Calculated properties

Crystal & Symmetry & Case & Method & Remark & Result \\
\hline
gaseous MoCl2(CO)2 & - & name: dicarbonyldichloromolybdenum & binary-encounter-Bethe (BEB) theory on G0W0 levels//ωB97X-D3(BJ) & not checked against measurements & total electron-impact ionization cross section at 70 eV 17.9 Å²; total electron-impact ionization cross section at 100 eV 17.5 Å²; total electron-impact ionization cross section at 200 eV 14.1 Å²; total electron-impact ionization cross section at 500 eV 8.41 Å²; total electron-impact ionization cross section at 1000 eV 5.13 Å² \\
boron nitride & F4̄3m & pair made of a B-site vacancy and a C substitutional on N, trigonal C_3v center, charge q = -2 & RPBE at r²SCAN's lattice & - & average C–B bond length over 3 bonds to the defect C 1.554 Å \\
conversion of MoBr₄(g) + 3 SiH₃CH₃(g) into MoSi₂(s) + SiBr₄(g) + 3 H₂(g) + 3 CH₄(g) & - & - & rev-vdW-DF2 & this method missed its lab check, putting depositions too far uphill & electronic contribution to the reaction energy -4.72 eV; Gibbs free energy change at 200 °C for gaseous reactants and products each at 1 bar -5.75 eV; Gibbs free energy change at 300 °C for gaseous reactants and products each at 1 bar -5.97 eV; Gibbs free energy change at 400 °C for gaseous reactants and products each at 1 bar -6.19 eV \\
gold & Fm3̄m & brittle cleavage along a (111) sheet of Ni solutes occupying Au lattice sites, Γ_Ni = 3.39 nm⁻² (1 per 4 primitive 2D cells), cell charge q = 0, cleaved between atomic planes spaced by 2.38 Å & r2SCAN meta-GGA & - & unrelaxed E_sep (opening δ = 0.25 Å) 0.211 J m⁻²; unrelaxed E_sep (opening δ = 0.45 Å) 0.513 J m⁻²; unrelaxed E_sep (opening δ = 0.65 Å) 0.822 J m⁻²; unrelaxed E_sep (opening δ = 0.9 Å) 1.159 J m⁻²; unrelaxed E_sep (opening δ = 1.4 Å) 1.625 J m⁻²; unrelaxed E_sep (opening δ = 2.2 Å) 1.973 J m⁻² \\
amorphous Ga-Zn oxide (Ga:Zn = 1:1) & - & O atom (bonded to 2 Ga and 1 Zn; 2.75 Å from the defect) at interstitial H (charge +1; as a hydroxyl; nearest metals Zn at 2.3 Å, Ga at 2.6 Å, Ga at 2.6 Å, Zn at 2.6 Å and Zn at 2.7 Å) & r2SCAN meta-GGA & such values missed their lab check; a learned potential made the glass & ¹⁷O NMR quadrupolar coupling parameter C_Q 3.83 MHz; asymmetry η_Q of the quadrupole coupling tensor 0.40 \\
gaseous BCl & - & name: boron monochloride & G0W0@ωB97X-D3(BJ)//ωB97X-D3(BJ) & not checked against measurements & IE of occupied level 4, numbered from the top with degenerate levels merged 27.2 eV \\
hafnium diboride & P6/mmm & interstitial W atom & r2SCAN meta-GGA & not checked against measurements; may not be converged with the cell's size; it pushes an atom of B off its site & heat of solution of W from bulk tungsten 13.77 eV \\
antipolar orthorhombic (Pbca) Hf0.5Zr0.5O2 with Pr on 6.25% of the cation sites and compensating vacancies on 1.56% of the O sites & - & stress-free, one quasi-random Hf15Zr15Pr2O63 cell & r²SCAN+rVV10 & - & effective coordination of O atoms 3.4; mean bond length at O sites 2.144 Å \\